DFT results

- AgCuAl2S4 (I-42m, No. 121): vdW-DF theoretical minimum direct band gap 1.773 eV